Calculated properties

RhSrO<sub>6</sub>Br in P312 was studied in MACE-MPA-0+D3(BJ) (machine-learned potential), where its Voigt–Reuss–Hill shear modulus equals 29.70 GPa, its Hill Young's modulus E<sub>H</sub> equals 77.10 GPa, its C<sub>11</sub> equals 137.5 GPa, its C<sub>12</sub> equals 59.02 GPa, its C<sub>13</sub> equals 35.54 GPa and its C<sub>33</sub> equals 74.54 GPa.
Within PET-OMat-S (machine-learned potential), V<sub>3</sub>Nb<sub>2</sub>N<sub>5</sub> in P-6m2 is found to have a Voigt–Reuss–Hill shear modulus of 228.2 GPa, a Hill Young's modulus E<sub>H</sub> of 556.6 GPa, a C<sub>11</sub> of 626.5 GPa, a C<sub>12</sub> of 160.7 GPa, a C<sub>13</sub> of 160.3 GPa and a C<sub>33</sub> of 774.9 GPa.
NiPd<sub>5</sub>Co<sub>4</sub> in P2/m was studied in PET-OMat-S (machine-learned potential), where its Voigt–Reuss–Hill shear modulus equals 68.13 GPa, its Hill Young's modulus E<sub>H</sub> equals 178.3 GPa, its Poisson's ratio from the Hill-averaged bulk and shear moduli equals 0.308, its polycrystalline P-wave velocity equals 4.880 km s⁻¹, its polycrystalline transverse sound velocity equals 2.568 km s⁻¹ and its θ<sub>D</sub> from elastic constants equals 361.0 K.
Within PET-OMat-S (machine-learned potential), Pd6CoPtNi4 in Amm2 is found to have a Voigt–Reuss–Hill shear modulus of 67.62 GPa, a Hill Young's modulus E<sub>H</sub> of 179.4 GPa, a Poisson's ratio from the Hill-averaged bulk and shear moduli of 0.326, a polycrystalline P-wave velocity of 4.780 km s⁻¹, a polycrystalline transverse sound velocity of 2.428 km s⁻¹ and a θ<sub>D</sub> from elastic constants of 339.4 K.
Within PET-MAD-S 1.6 (machine-learned potential), SnAg<sub>5</sub> in Amm2 is found to have a Voigt–Reuss–Hill shear modulus of 22.73 GPa, a Hill Young's modulus E<sub>H</sub> of 62.11 GPa, a Poisson's ratio from the Hill-averaged bulk and shear moduli of 0.366, a polycrystalline P-wave velocity of 3.304 km s⁻¹, a polycrystalline transverse sound velocity of 1.518 km s⁻¹ and a θ<sub>D</sub> from elastic constants of 192.7 K.
Within PET-OMat-S (machine-learned potential), NiPdPt<sub>2</sub>Sc<sub>4</sub> in R-3m is found to have a Voigt–Reuss–Hill shear modulus of 37.21 GPa, a Hill Young's modulus E<sub>H</sub> of 101.4 GPa, a C<sub>11</sub> of 181.2 GPa, a C<sub>12</sub> of 98.52 GPa, a C<sub>13</sub> of 87.66 GPa and a C<sub>33</sub> of 190.2 GPa.
Cs2PtAs2 in Cmcm was studied in PBEsol, where its Voigt–Reuss–Hill shear modulus equals 9.41 GPa, its Hill Young's modulus E<sub>H</sub> equals 24.34 GPa, its Poisson's ratio from the Hill-averaged bulk and shear moduli equals 0.293, its polycrystalline P-wave velocity equals 2.285 km s⁻¹ and its polycrystalline transverse sound velocity equals 1.236 km s⁻¹.
Within PET-OMat-S (machine-learned potential), Zn<sub>8</sub>IrCu<sub>3</sub> in Pm-3m is found to have a Voigt–Reuss–Hill shear modulus of 8.22 GPa, a Hill Young's modulus E<sub>H</sub> of 23.77 GPa, a C<sub>11</sub> of 84.82 GPa, a C<sub>12</sub> of 68.65 GPa, a C<sub>44</sub> of 8.30 GPa and a Poisson's ratio from the Hill-averaged bulk and shear moduli of 0.447.
Within PET-OMat-S (machine-learned potential), In<sub>4</sub>P<sub>2</sub>BiSb in Pmm2 is found to have a Voigt–Reuss–Hill shear modulus of 19.65 GPa, a Hill Young's modulus E<sub>H</sub> of 50.96 GPa, a Poisson's ratio from the Hill-averaged bulk and shear moduli of 0.297, a polycrystalline P-wave velocity of 3.510 km s⁻¹, a polycrystalline transverse sound velocity of 1.888 km s⁻¹ and a θ<sub>D</sub> from elastic constants of 197.5 K.
Within MACE-MPA-0 (machine-learned potential), Mg<sub>3</sub>Be<sub>3</sub>SeTe<sub>5</sub> in P3m1 is found to have a Voigt–Reuss–Hill shear modulus of 19.28 GPa, a Hill Young's modulus E<sub>H</sub> of 51.49 GPa, a C<sub>11</sub> of 82.86 GPa, a C<sub>12</sub> of 36.24 GPa, a C<sub>13</sub> of 31.75 GPa and a C<sub>33</sub> of 104.6 GPa.
Sc<sub>5</sub>CN<sub>4</sub> in I4/m was studied in PET-OMAD-S (machine-learned potential), where its Voigt–Reuss–Hill shear modulus equals 134.9 GPa, its Hill Young's modulus E<sub>H</sub> equals 327.8 GPa, its C<sub>11</sub> equals 377.4 GPa, its C<sub>12</sub> equals 98.98 GPa, its C<sub>13</sub> equals 97.63 GPa and its C<sub>33</sub> equals 381.8 GPa.
Within PBEsol, CuYTe<sub>2</sub> in P-3m1 is found to have a Voigt–Reuss–Hill shear modulus of 26.62 GPa, a Hill Young's modulus E<sub>H</sub> of 70.06 GPa, a C<sub>11</sub> of 95.99 GPa, a C<sub>12</sub> of 38.10 GPa, a C<sub>13</sub> of 46.02 GPa and a C<sub>33</sub> of 124.7 GPa.